| formula | theory | d(C–N) at the transition state for the bond being cleaved [Å] | absolute value of the transition-state imaginary frequency, frozen slab [cm^-1] | net charge on the adsorbate at the saddle point (Bader partitioning) [e] | zero-point energy correction to the forward activation energy [eV] |
|---|---|---|---|---|---|
| elementary step CH$_3$NH* → CH$_3$* + NH* over Al/Cu-terminated CuAl$_2$(101) (θ phase) | rev-vdW-DF2 | 2.24 | 477 | -1.31 | -0.17 |